First-principles data

When an interstitial Na atom in α-aluminium trifluoride is calculated with HSE, the distance from the Na atom to its nearest neighbour, F (charge +1) is 2.13 Å.